First-principles data

Task: estimate the r2SCAN+rVV10 result for intermetallic LiNbIrAl in F$\bar{4}$3m, cubic.
Answer: density 9.22 g/cm³, energy relative to competing phases -136 meV atom⁻¹ and cohesion energy 5.65 eV/atom

Q: What does DFT (r2SCAN) give for Al$_{3}$VN$_{4}$ (aluminum vanadium nitride) in P6$_{3}$/mmc, hexagonal?
A: The volume is 8.3 Å^3/atom.

Q: What does DFT (r2SCAN) give for the (1 0 2) facet of MgNiN (magnesium nickel nitride) in P4$_{2}$/mmc, tetragonal?
A: The E$_{surf}$ is 1.34 J/m².

Task: estimate the DFT (r2SCAN) result for the (02-21) surface of Y6Pt7Zn in R-3.
Answer: E$_{surf}$ 1.17 J/m²

Q: What does a learned potential, on a structure that the potential relaxed and DFT didn't give for BaLa$_{3}$Cu$_{3}$IO$_{12}$ in R$\bar{3}$c, rhombohedral?
A: The volume after relaxation with a machine-learning interatomic potential instead of DFT is 12.66 Å^3/atom, the energy of formation ΔE$_{f}$ from a machine-learned interatomic potential at the geometry optimized with that potential rather than DFT is -2.087 eV/atom and the ΔE$_{MLIP}$ vs. competing phases (MLIP-relaxed, not DFT-relaxed) is 93 meV atom⁻¹.

Task: estimate the DFT (r2SCAN) result for Cs$_{2}$InGaF$_{6}$ (cesium indium gallium fluoride) in P1, triclinic.
Answer: density 4.52 g/cm³, energy relative to competing phases 57 meV atom⁻¹ and cohesion energy 3.96 eV/atom

Q: What does DFT (r2SCAN) give for CaB$_{5}$O$_{7}$F$_{3}$ in Cmc2$_{1}$, orthorhombic?
A: The volume is 10.3 Å^3/atom.

Q: What does DFT (r2SCAN) give for NaY3GeS3 in I4132?
A: The volume is 23.0 Å^3/atom.

Q: What does DFT (r2SCAN) give for the (1 1 0) facet of Cd$_{2}$Al$_{2}$O$_{5}$ (cadmium aluminum oxide) in Ima2, orthorhombic (remark: may be polar)?
A: The E$_{surf}$ is 2.04 J/m².

Q: What does DFT (r2SCAN) give for the (10$\bar{1}$4) facet of Hf$_{4}$Ir$_{2}$Pd$_{2}$Sn$_{2}$SbAs in R3m, rhombohedral (remark: may be polar)?
A: The E$_{surf}$ is 1.77 J/m².

Task: estimate the hybrid DFT (HSE06) result for CsRb(SH)(SeH) in P2/c, monoclinic.
Answer: computed bandgap energy 4.18 eV

Task: estimate the r2SCAN+U result for Cu$_{3}$TiO$_{4}$ (copper titanium oxide) in P2/m, monoclinic.
Answer: modulus of rigidity 41 GPa and Young modulus 113 GPa